A lutetium-for-hafnium substitution paired with a sulfur-for-oxygen substitution in m-HfO2 was studied in HSE06 (remark: Lu_Hf–S_O(+7) may not be converged; a level of Lu_Hf–S_O may be missing; shallow levels aren't counted), where its highest stable charge equals 7 e.